DFT results

crystal	symmetry	system	functional	mean atomic volume [Å3/atom]
ZnMgSc6O2	Fm-3m	(110) plane strained biaxially by +1.6%	DFT (PBEsol)	17.2